MnCdCl4, nanosheet, uniaxial strain of +2% in the sheet plane, transverse to the shortest primitive vector, no Poisson relaxation by hybrid DFT (HSE06) -> E_vac − E_VBM 7.81 eV
SnS (tin monosulfide), nanosheet by HSE06@PBE -> E_vac − E_VBM 4.73 eV
SnCdBr6, nanosheet, in the ZnSnBr6 lattice by PBE+D3(BJ) -> E_vac − E_VBM 6.70 eV
AlInO3, nanosheet by hybrid DFT (HSE06) (remark: doubtful) -> E_vac − E_VBM 9.11 eV
Sb2Se2Te, nanosheet, +1.5% equibiaxial in-plane strain by DFT (PBE) -> E_vac − E_VBM 5.60 eV
InBiSe3, nanosheet, +0.75% equibiaxial in-plane strain by PBEsol+D3 (remark: doubtful) -> E_vac − E_VBM 5.74 eV
O3Br, nanosheet by DFT (r2SCAN) -> E_vac − E_VBM 8.53 eV
CdSnO2, sheet by DFT (PBE) -> E_vac − E_VBM 4.68 eV